bare Mo(110), tricarbonyl(cycloheptatriene)molybdenum adsorbed on a full inhibitor layer of aniline (bound by aniline → C6H6N* + ½ H2; 2.6 per nm²), 1.54 nm² cell, gas at 10 Pa
functional: transition-state theory on optB88-vdW//r2SCAN+rVV10
remark: not checked against measurements; its electronic state is in doubt; with estimated vibrations
log10 θ_mol,eq (fractional, non-reactive) at 250 °C: -7.0

clean W(110) surface, tetrakis(dimethylamido)molybdenum adsorbed on a full inhibitor layer of (dimethylamino)trimethylsilane (bound by SiMe3(NMe2) → SiC5H14N* + ½ H2; 2.0 per nm²), less one molecule per cell,, A = 1.48 nm², P = 10 Pa
functional: transition-state theory on rev-vdW-DF2//r2SCAN+rVV10
remark: not checked against measurements; with estimated vibrations
log10 θ_mol,eq (fractional, non-reactive) at 250 °C: 0.0

clean Cu(111) surface, HfCl4 adsorbed on a full inhibitor layer of acetic acid (bound by AcOH → C2H3O2* + ½ H2; 6.7 per nm²), less one molecule per cell,, A = 1.48 nm², P = 10 Pa
functional: transition-state theory on r2SCAN+rVV10
remark: not checked against measurements; the inhibitors move aside, over an unknown barrier; with estimated vibrations
log10 θ_mol,eq (fractional, non-reactive) at 250 °C: 0.0

wurtzite-structure (B4) CoO(0001) with 5.7 bridging OH per nm², standing in for the native oxide of cobalt, HfCl4 adsorbed on a full inhibitor layer of aniline (bound by aniline + OH* → C6H6N* + H2O; 3.6 per nm²), A = 1.40 nm², P = 10 Pa
functional: transition-state theory on r2SCAN+rVV10
remark: not checked against measurements; with estimated vibrations
log10 θ_mol,eq (fractional, non-reactive) at 250 °C: 0.0

amorphous Al2O3 with 7.2 OH/nm², (cyclopentadienyl)indium adsorbed, A = 1.11 nm², P = 10 Pa
functional: transition-state theory on rev-vdW-DF2//r2SCAN+rVV10
remark: not checked against measurements; one patch of a glass that a learned potential made; the adsorbed molecule has a nearly broken bond; the slab has a lower form
log10 θ_mol,eq (fractional, non-reactive) at 250 °C: -5.1

amorphous SiO2 with 4.1 OH/nm², MoCl5 adsorbed on a full inhibitor layer of pivalic acid (bound by tBuCOOH + OH* → C5H9O2* + H2O; 2.8 per nm²), less one molecule per cell,, A = 1.45 nm², P = 10 Pa
functional: transition-state theory on optB88-vdW//r2SCAN+rVV10
remark: not checked against measurements; one patch of a glass that a learned potential made; the slab has a lower form; with estimated vibrations
log10 θ_mol,eq (fractional, non-reactive) at 400 °C: -4.6

NH2/NH-terminated amorphous Si3N4 (4.3 NH2/nm², 4.3 NH/nm²), RuO4 adsorbed on a full inhibitor layer of butyltrihydroxysilane (bound by Si(nBu)(OH)3 + NH2* → SiC4H11O3* + NH3; 3.4 per nm²), A = 1.16 nm², P = 10 Pa
functional: transition-state theory on r2SCAN+rVV10
remark: not checked against measurements; one patch of a glass that a learned potential made; the slab has a lower form; with estimated vibrations
log10 θ_mol,eq (fractional, non-reactive) at 250 °C: -8.0

amorphous Ta2O5 with 4.7 OH/nm², bis(ethylcyclopentadienyl)ruthenium adsorbed on a full inhibitor layer of butanethiol (bound by BuSH + OH* → C4H9S* + H2O; 3.1 per nm²), less one molecule per cell,, A = 1.27 nm², P = 10 Pa
functional: transition-state theory on HSE06-D3(BJ)//r2SCAN+rVV10
remark: not checked against measurements; one patch of a glass that a learned potential made; the slab has a lower form; with estimated vibrations
log10 θ_mol,eq (fractional, non-reactive) at 250 °C: -0.3

amorphous HfO2 with 6.7 OH/nm², (cyclopentadienyl)tris(dimethylamido)hafnium adsorbed on a full inhibitor layer of butanoic acid (bound by nPrCOOH + OH* → C4H7O2* + H2O; 5.0 per nm²), less one molecule per cell,, A = 1.19 nm², P = 10 Pa
functional: transition-state theory on rev-vdW-DF2//r2SCAN+rVV10
remark: not checked against measurements; one patch of a glass that a learned potential made; with estimated vibrations
log10 θ_mol,eq (fractional, non-reactive) at 250 °C: -8.3

bare C54-TiSi2(001), HfCl4 adsorbed on a full inhibitor layer of (dimethylamino)trimethylsilane (bound by SiMe3(NMe2) → SiC3H9* + C2H6N*; 1.3 per nm²), 1.57 nm² cell, gas at 10 Pa
functional: transition-state theory on optB88-vdW//r2SCAN+rVV10
remark: not checked against measurements; it binds more strongly between the inhibitors; the slab has a lower form; with estimated vibrations
log10 θ_mol,eq (fractional, non-reactive) at 250 °C: -8.1

clean Ru(0001) surface, bis(ethylcyclopentadienyl)ruthenium adsorbed on a full inhibitor layer of trimethoxy(propyl)silane (bound by Si(nPr)(OMe)3 → SiC6H15O3* + ½ H2; 1.9 per nm²), less one molecule per cell,, A = 1.57 nm², P = 10 Pa
functional: transition-state theory on r2SCAN+rVV10
remark: not checked against measurements; with estimated vibrations
log10 θ_mol,eq (fractional, non-reactive) at 250 °C: -0.4

Si(100)-2×1:H, with a single H on every dimer atom, bis(ethylcyclopentadienyl)ruthenium adsorbed on a full inhibitor layer of butylphosphonic acid (bound by BuPO3H2 + H* → PC4H10O3* + H2; 5.1 per nm²), A = 1.18 nm², P = 10 Pa
functional: transition-state theory on optB88-vdW//r2SCAN+rVV10
remark: not checked against measurements; with estimated vibrations
log10 θ_mol,eq (fractional, non-reactive) at 250 °C: -7.1

bare TiN(100) surface, MoCl5 adsorbed on a full inhibitor layer of 1-hexyne (bound by BuCCH → C6H9* + ½ H2; 5.6 per nm²), A = 1.78 nm², P = 10 Pa
functional: transition-state theory on rev-vdW-DF2//r2SCAN+rVV10
remark: not checked against measurements; it binds more strongly between the inhibitors; the adsorbed precursor is ionized, so this holds only at about one per cell; with estimated vibrations
log10 θ_mol,eq (fractional, non-reactive) at 400 °C: -6.7